Computed values

compound	symmetry	method	bulk modulus K [GPa]
Ga2PdEr	Cmcm	DFT-r2SCAN	111
CuCdF4	I4/mcm	r2SCAN+U	104
IrV2B2	Pnnm	DFT-r2SCAN	297
Al2TeSe2	I4_1md	DFT-r2SCAN	27
SrTeO3	P2_1/c	DFT-r2SCAN	48
Hf15SiO32	P-4m2	r2SCAN+rVV10	216
CrFeTeO6	P4_2nm	r2SCAN+U	212
BeSnP2	I-42d	DFT-r2SCAN	79
Ca3P4	Fdd2	r2SCAN+rVV10	56
half-Heusler SnPtMg	-	DFT-r2SCAN	103
Ti3FeAs2	P-4m2	DFT-r2SCAN	146
Cu2PbTeS2	Cmc2_1	DFT-PBEsol	56